First-principles data

cesium lead cadmium bromide Cs2PbCdBr6 in Fm-3m | r²SCAN+rVV10 | net spin moment 0.00 Bohr magnetons per atom